| Formula | Space group | System | Method | Remark | Result |
|---|---|---|---|---|---|
| Si7GeSn6 | Imm2 | neutral Sn vacancy (site 2 of 6), 28-atom supercell, referenced to the pure elements | HSE06 | doubtful: it includes the strain energy of another functional's geometry | ΔEf 2.4 eV |
| Sn4TeS7 | P3m1 | sheet, 1 monolayer | HSE06+D3 | - | computed bandgap energy 1.6 eV |
| TaW3(100) surface | Immm | d_slab = 9.5 Å | r2SCAN | - | surface formation energy 4.2 J m-2 |
| Sn4Ge10SiC | P1 | - | MACE-MPA-0 (machine-learned potential) | - | mean atomic volume 24 Å3/atom |
| CuO2Br(11-20) surface | R-3m | d_slab = 9.4 Å | PBEsol | - | surface formation energy 0.5 J m-2 |
| Sr4Pd2LiCuAs4 | Imm2 | - | PET-OMat-S (machine-learned potential) | - | heat of formation -0.9 eV atom⁻¹ |
| La2Pt2Mg | P4/mbm | - | PBEsol | - | computed bandgap energy 0.0 eV |
| PtCu4 | I4/m | (001) surface, 7.4 Å film | SOGGA | - | surface formation energy 2.0 J m-2 |
| MnNi5(010) surface | Cmmm | d_slab = 15.7 Å | PBEsol | - | near-Fermi-level density of states (DOS, window half-width ≈ 0.2 eV) 1.438 states/eV per atom; electron spin polarization in an energy window around EF -11.10 %; largest local spin magnetic moment μ_spin 3.037 Bohr magnetons |
| Cu2AlBS4 | I-4 | - | PBEsol | - | mean atomic volume 16 Å3/atom |
| TiCo6Al5 | Cmmm | - | HSE06 | doubtful: it includes the strain energy of another functional's geometry | heat of formation -0.4 eV atom⁻¹ |
| half-Heusler NbCoGe | - | neutral interstitial Co, 48-atom supercell | r2SCAN | - | maximum displacement of a host atom from its unrelaxed position 0.103 Å |
| La2ScPt4Ga3 | P-4m2 | - | HSE06 | - | near-Fermi-level density of states (DOS, window half-width ≈ 0.4 eV) 0.526 states/eV per atom |
| IrRh2Co4 | C2/m | (100) surface, 12.7 Å film | PBEsol | - | mean nearest-neighbour distance 2.483 Å; z_max − z_min of the slab's atomic positions 11.90 Å; minimum interatomic distance 2.384 Å |
| Sr4Cu4SOSe2F4 | I4mm | - | SevenNet-l3i5 (machine-learned potential) | - | mean atomic volume 17 Å3/atom |
| AlNbO4 | I41md | - | PBEsol | - | electron effective mass m* 1.63 m_e |
| Ga6NP5 | C222 | neutral P interstitial, 24-atom cell | r2SCAN | - | total spin moment per cell 1 Bohr magnetons; largest local spin magnetic moment μ_spin 0.140 Bohr magnetons |
| SrCaSi | F-43m | - | PBEsol | - | single-crystal elastic constant C44 15.06 GPa; ν (Hill average) 0.256; longitudinal sound speed in the polycrystalline material 4.830 km/s; shear sound speed (polycrystalline) 2.768 km/s; Debye temperature (elastic) 286.2 K |
| HfZr3Fe4Cu2 | P1 | - | PBEsol | - | near-Fermi-level density of states (DOS, window half-width ≈ 0.4 eV) 1.105 states/eV per atom; alloy formation enthalpy from the C2/c parent compounds Zr2Fe2Cu and Hf2Fe2Cu 0.410 meV/atom |
| KInTe2 | I4/mcm | neutral interstitial Te, 32-atom supercell | r2SCAN | - | computed max. energy gap near EF 1.231 eV; computed gap between the highest occupied and lowest unoccupied levels 1.231 eV |
| K3TaSe2Po2 | Fmm2 | Hf substituting for Ta, 1 in 4 | HSE06 | - | computed max. energy gap near EF 1.960 eV; computed gap between the highest occupied and lowest unoccupied levels 0.000 eV |
| Ga3B2P5 | R3m | Zn substituting for Ga (site 3 of 3), 1 in 9 | r2SCAN | doubtful | total spin moment per cell 0.232 Bohr magnetons; largest local spin magnetic moment μ_spin 0.037 Bohr magnetons |
| HgZnSeTe | P3m1 | neutral Hg-on-Zn antisite (next to 4 Te), 32-atom cell, from the pure elements | PBEsol | - | ΔEf 0.6 eV |
| BaMg2 | P6_3/mmc | - | PBEsol | - | near-Fermi-level density of states (DOS, window half-width ≈ 0.4 eV) 0.852 states/eV per atom |
| Ba2CuBiO6 | I4/mmm | neutral Cu vacancy, 40-atom supercell, referenced to the pure elements | PBEsol | doubtful | ΔEf 4.2 eV |
| ScGa3Al3N7 | Cm | P replacing N (site 3 of 7), 1/21 substitution | r²SCAN+D3(BJ) | doubtful: it includes the strain energy of another functional's geometry | energy of substitution 3.2 eV |
| CaCu2AlS4 | I-42m | Ga replacing Al, 1/4 substitution | r2SCAN | - | unit cell dimension a 6.316 Å; c lattice constant 7.538 Å; mean dopant-site bond length (CN = 4) 2.266 Å; volumetric strain based on volume per atom 0.026 % |
| Hf15NbRh4Zn4 | I4mm | - | GAM | - | near-Fermi-level density of states (DOS, window half-width ≈ 0.4 eV) 0.671 states/eV per atom |
| Mg2CdZnSe4(010) surface | Cm | d_slab = 4.2 Å | HISS | doubtful: it includes the strain energy of another functional's geometry | surface formation energy 0.3 J m-2 |
| Ti4NbGe3(101) surface | I4/mcm | d_slab = 4.5 Å | r2SCAN | - | surface formation energy 1.8 J m-2 |
| Sc2VRh5B2 | P4/mbm | neutral Rh-on-V antisite, 40-atom cell | HSEsol | - | near-Fermi-level density of states (DOS, window half-width ≈ 0.4 eV) 0.254 states/eV per atom; electron spin polarization in an energy window around EF 14.91 %; total spin moment per cell 5.752 Bohr magnetons; largest local spin magnetic moment μ_spin 1.720 Bohr magnetons |
| ZrAuGa(11-20) surface | P6_3mc | d_slab = 8.7 Å | r²SCAN+SOC | - | workfunction 4.6 eV |